Calculated properties

| crystal | space group | theory | result |
|---|---|---|---|
| intermetallic TaNb<sub>3</sub>Mn<sub>2</sub>In<sub>2</sub> | I4/mmm, No. 139 | DFT-r2SCAN | DOS near E<sub>F</sub> (about ±0.4 eV) 0.655 states/eV per atom; ΔE<sub>mix</sub> vs. P4/mmm Nb<sub>2</sub>MnIn and P4/mmm Ta<sub>2</sub>MnIn -0.639 meV/atom |
| intermetallic Au<sub>3</sub>Cu<sub>8</sub> | C2/m, No. 12 | HSE12 | DOS near E<sub>F</sub> (about ±0.4 eV) 0.216 states/eV per atom |